First-principles data

* ScSe (P-6m2): MS-PBEl enthalpy of formation -1.53 eV/atom
* CuNaSe4SnZn (I-4): DFT (LDA) (remark: doubtful: it includes the strain energy of another functional's geometry) enthalpy of formation -0.47 eV/atom
* CaCu2Sr3 (P4/mmm): DFT (LDA) enthalpy of formation 0.06 eV/atom
* AsCd2Cl (I-42d): PBEsol+D3 enthalpy of formation -0.39 eV/atom
* Al2Co9Ga (Immm): rev-vdW-DF2 (remark: doubtful: it includes the strain energy of another functional's geometry) enthalpy of formation -0.18 eV/atom
* Ga2Al2N3P (Cm): DFT-HSE06 enthalpy of formation -0.63 eV/atom
* CGe3Sn2 (Imm2): DFT-HSE06 enthalpy of formation 0.47 eV/atom
* K2Te5 (C2/m): DFT-r2SCAN enthalpy of formation -0.63 eV/atom
* W2NbIr (Ama2): DFT-PBEsol enthalpy of formation -0.16 eV/atom
* La3OP2 (Immm): DFT-HSE06 enthalpy of formation -2.07 eV/atom
* Ga5InSb6 (P3m1): DFT-PBEsol enthalpy of formation -0.09 eV/atom
* P8SeS3 (Cm): RPA@r2SCAN enthalpy of formation -0.06 eV/atom
* YTiIrZn (F-43m): r2SCAN-L enthalpy of formation -0.45 eV/atom
* AlGe2Zr6 (P-62m): DFT-HSE06 (remark: doubtful: it includes the strain energy of another functional's geometry) enthalpy of formation -0.63 eV/atom
* Ge2Ni3Sn (P6/mmm): r2SCAN+rVV10 enthalpy of formation -0.22 eV/atom
* InNZr3 (Pm-3m): r2SCAN+rVV10 enthalpy of formation -1.01 eV/atom
* F6MnV (R-3): BLYP (remark: doubtful: it includes the strain energy of another functional's geometry) enthalpy of formation -2.82 eV/atom
* RhPS (P213): LAK (remark: doubtful: it includes the strain energy of another functional's geometry) enthalpy of formation -0.78 eV/atom
* Ag8ScTi (P4/m): OFR2 enthalpy of formation -0.09 eV/atom
* Pd5RuSi4Ta2 (I4/mmm): PET-MAD-S 1.6 (machine-learned potential) enthalpy of formation -0.30 eV/atom
* InLiO2 (P3m1): DFT (LDA) (remark: doubtful: it includes the strain energy of another functional's geometry) enthalpy of formation -1.99 eV/atom
* MoPt3 (Pmmm): DFT-PBEsol enthalpy of formation -0.28 eV/atom
* AgCaCu4 (F-43m): DFT-r2SCAN enthalpy of formation -0.10 eV/atom
* CuPt3 (P4/mmm): MACE-MPA-0 (machine-learned potential) enthalpy of formation -0.08 eV/atom